transition-state theory on rev-vdW-DF2//r²SCAN+rVV10 run on amorphous Si₃N₄ film surface with NH₂ and NH site densities of 4.3 and 4.3 nm⁻², respectively, Si3H8 adsorbed, 1.16 nm² cell, gas at 10 Pa (remark: not checked against measurements; one patch of a glass that a learned potential made; the slab has a lower form) finished: log10 of the equilibrium fractional coverage by the intact molecule, ignoring reactions (250 °C) = -8.7
HSE06 ΔSCF run on SiO₂/Si(001) stack (structure 2), O atom (bonded to 2 Si at 1.62 to 1.63 Å with an angle of 149°; 3.3 Å from the defect's centre; 0.6 Å into the amorphous SiO2 from the interface) at a Si dangling bond (backed by three Si, a centre of the Pb family) (charge 0; spin moment 1 μB; 1.1 Å into the Si from the interface) in a stack (remark: atoms' shifts narrowly missed their lab check; one small model of the interface; the mean of any spin-split line) finished: core-level O 1s binding-energy shift (relative to the same atom without the defect) = 0.00 eV
PBEsol on r²SCAN geometries run on interstitial Na in amorphous TiN, relaxed from the largest voids, mean over sites (remark: not checked against measurements; a learned potential made the glass; the glass settled further at some sites) finished: solution energy (against bulk Na) = 0.89 eV
HSE06 at r²SCAN's lattice run on C (space group Fd3̄m), complex formed by a substitutional aluminum atom and a substitutional boron atom, charge 0, C3v symmetry finished: mean distance from B to 3 C neighbours (for the defect's B) = 1.522 Å
ωB97M(2)//PBE0-D3(BJ) run on gas-phase reaction HfCp(OiPr)3 → HfCp(OH)(OiPr)2 + propene (remark: not checked against measurements) finished: reaction enthalpy at 298 K = 74.9 kJ/mol
DFT-r2SCAN run on grain-boundary In in bcc Mo, S3 (112)[11̄0] symmetric tilt boundary, one solute atom per 0.73 nm² (remark: only its sign was checked against measurements) finished: Rice-Wang change in the work of separation per solute atom (negative if embrittling) (solute at its most stable site on either fracture surface) = -2.06 eV, change in the work of separation per area (solute at its most stable site on either fracture surface) = -0.45 J/m²
DFT (LDA) run on Te-substituted Pca2₁ HfO₂, 12.5% of cation sites, stress-free, one quasi-random Hf28Te4O64 cell, uniform polarization reversal with oxygen crossing the cation planes, through Pbcm (remark: not checked against measurements) finished: switching barrier = 178.5 meV per formula unit, energy of the reversed state relative to the start, with the dopants left in place = -0.5 meV per formula unit, spontaneous polarization (half the charge switched along c) = 74.8 μC/cm²
r²SCAN+rVV10 run on F* on clean α-Al₂O₃(0001), coverage 0.73 per nm² (remark: not checked against measurements; the gap nearly closes, so it's sensitive to the cell and method) finished: adsorption energy (negative if bound) = -3.41 eV, adsorption energy (against half a free F2 molecule) = -2.55 eV
harmonic transition-state theory on RPBE//rev-vdW-DF2 run on reaction Al(N(CH3)2)(Me-amd)* → Al(Me-amd)* + N(CH3)2* on Al-terminated θ-CuAl2(001), Me-amd: N,N'-dimethylacetamidinate finished: log10 of the forward rate constant in s⁻¹ (200 °C) = 7.0, log10 of the forward rate constant in s⁻¹ (300 °C) = 8.1, log10 of the forward rate constant in s⁻¹ (400 °C) = 8.9, log10 of the backward rate constant in s⁻¹ (300 °C, per site at unit coverages) = 8.3
LC-ωPBE run on three-coordinated Si defect (2 × Si, 1 × O neighbors) near the interface of Si(001) with Al₂O₃, 0.6 Å into the Si from interface 1, the upper (001) face of Si against Al2O3, total charge 0, reaction: Si• + HF → Si-F + H (remark: one path at one site in one model; the released atom ends up bonded, not free; not checked against measurements) finished: reaction energy (final less initial state) = -0.25 eV
HISS run on Si dangling bond with two N and one O back bonds near the Si(001)/Si₄O₅N₂ interface, 4.1 Å into the amorphous Si4O5N2 from interface 1, total charge 0, reaction: Si-F + H2O → Si-OH + HF (remark: one path at one site in one model; an end point may not be fully relaxed; the products have a lower arrangement; not checked against measurements) finished: energy of the final state relative to the neutral passivated site alone and H2O in the gas = 0.81 eV
transition-state theory on rev-vdW-DF2//r²SCAN+rVV10 run on clean Cu(111), reaction AlMe2(OiPr) → AlMe(OiPr)* + Me* (AlMe2(OiPr) = isopropoxodimethylaluminium) at a full inhibitor layer of acetylacetone (enol) (bound by Hacac → C5H7O2* + ½ H2; 2.7 per nm²), 1.48 nm² cell, gas at 10 Pa (remark: not checked against measurements; from a constrained structure, not a true saddle; the inhibitors move aside, over an unknown barrier; the top may be a constrained point on the way into the layer; with estimated vibrations) finished: log10 of the rate constant of the reaction from the adsorbed state in s⁻¹ (250 °C) = 0.7